First-principles data

crystal; space group; theory; result
tetragonal LiAlSn₂Sb₄; I4̄, tetragonal; an independent-particle absorption spectrum (r2SCAN+rVV10, shifted to HSE06's gap); "limiting solar efficiency of a film 100 nm thick 15.4 %; birefringence at 589 nm 0.306; refractive index at 589 nm 4.06; calculated height of the onset of absorption above the band gap 0.23 eV"
rhombohedral ordered GeTe₀.₅Se₀.₅; R3m, rhombohedral; r2SCAN with independent particles and HSE06's gap; limiting solar efficiency of a film 100 nm thick 22.7 %